Sc4Ni2PtCu (R-3m) by r²SCAN → ρλ figure of merit along the worst transport axis 13.2 ×10⁻¹⁶ Ω m²
Hf2NbAl (P4/mmm) by r²SCAN → ρλ figure of merit along the worst transport axis 18.5 ×10⁻¹⁶ Ω m²
Rh2EuGe2 (I4/mmm) by r²SCAN → ρλ figure of merit along the worst transport axis 21.1 ×10⁻¹⁶ Ω m², spin polarization P of the electric current -15 %
LaCaTe2 (P4/mmm) by r²SCAN+rVV10 → ρλ figure of merit along the worst transport axis 25.2 ×10⁻¹⁶ Ω m²
Au2RhBa5O (Cmc21) by r²SCAN → ρλ figure of merit along the worst transport axis 66.1 ×10⁻¹⁶ Ω m²
Ga2FeLa (Cmmm) by r²SCAN → ρλ figure of merit along the worst transport axis 104 ×10⁻¹⁶ Ω m²
Ga2Sc5Te (I4/mcm) by r²SCAN → ρλ figure of merit along the worst transport axis 32.0 ×10⁻¹⁶ Ω m², spin polarization P of the electric current 31 %
Ba6Se3SBr2 (C2/m) by r²SCAN+rVV10 → ρλ figure of merit along the worst transport axis 36.7 ×10⁻¹⁶ Ω m²
Zr3C (Immm) by r²SCAN → ρλ figure of merit along the worst transport axis 17.8 ×10⁻¹⁶ Ω m²
Ni10HfY (Pmmm) by r²SCAN → ρλ figure of merit along the worst transport axis 15.1 ×10⁻¹⁶ Ω m², spin polarization P of the electric current 13 %
InZnAg2Ba (Imm2) by r²SCAN → ρλ figure of merit along the worst transport axis 26.8 ×10⁻¹⁶ Ω m²
In2Y2Ca (P4/mbm) by r²SCAN → ρλ figure of merit along the worst transport axis 55.8 ×10⁻¹⁶ Ω m², spin polarization P of the electric current -4 %
Ga2InAg6 (P-1) by r²SCAN → ρλ figure of merit along the worst transport axis 18.3 ×10⁻¹⁶ Ω m²
Zr3PdO (Cmcm) by r²SCAN → ρλ figure of merit along the worst transport axis 27.1 ×10⁻¹⁶ Ω m²
Sn2PtNiLa (P4/nmm) by r²SCAN → ρλ figure of merit along the worst transport axis 17.6 ×10⁻¹⁶ Ω m²
InCuBa (Pnma) by r²SCAN → ρλ figure of merit along the worst transport axis 67.2 ×10⁻¹⁶ Ω m²
Au5Ag2La4 (P2/m) by r²SCAN → ρλ figure of merit along the worst transport axis 19.0 ×10⁻¹⁶ Ω m²
MnCmOTe2 (C2/m) by r²SCAN → ρλ figure of merit along the worst transport axis 69.5 ×10⁻¹⁶ Ω m², spin polarization P of the electric current 71 %
FeTi2B2 (Cmmm) by r²SCAN → ρλ figure of merit along the worst transport axis 31.3 ×10⁻¹⁶ Ω m²
Ir2Rh5Mn (I4/mmm) by r²SCAN → ρλ figure of merit along the worst transport axis 10.3 ×10⁻¹⁶ Ω m², spin polarization P of the electric current 22 %
Ga2Rh2Ba (I4/mmm) by r²SCAN → ρλ figure of merit along the worst transport axis 35.2 ×10⁻¹⁶ Ω m²
AlNb4B (P4/mcc) by r²SCAN → ρλ figure of merit along the worst transport axis 20.5 ×10⁻¹⁶ Ω m²
Ni16GeP5 (P-1) by r²SCAN → ρλ figure of merit along the worst transport axis 38.2 ×10⁻¹⁶ Ω m²
Sc4RuPd (P4/mmm) by r²SCAN → ρλ figure of merit along the worst transport axis 60.6 ×10⁻¹⁶ Ω m²
Mo4V2Nb5 (C2/m) by r²SCAN → ρλ figure of merit along the worst transport axis 8.91 ×10⁻¹⁶ Ω m²
Pt2InSi2 (C2/m) by r²SCAN → ρλ figure of merit along the worst transport axis 22.3 ×10⁻¹⁶ Ω m²
Mn2NbTi6 (C2/m) by r²SCAN → ρλ figure of merit along the worst transport axis 26.2 ×10⁻¹⁶ Ω m²
Ir3TiZr2 (Imma) by r²SCAN → ρλ figure of merit along the worst transport axis 23.6 ×10⁻¹⁶ Ω m²
Sc2RhCu (Pmma) by r²SCAN → ρλ figure of merit along the worst transport axis 18.5 ×10⁻¹⁶ Ω m²
PdSrAs (I41md) by r²SCAN → ρλ figure of merit along the worst transport axis 27.3 ×10⁻¹⁶ Ω m²
IrO2 (P42/mnm) by r²SCAN → ρλ figure of merit along the worst transport axis 15.5 ×10⁻¹⁶ Ω m²
Ni2Co3Cr (C2/m) by r²SCAN → ρλ figure of merit along the worst transport axis 14.9 ×10⁻¹⁶ Ω m², spin polarization P of the electric current -11 %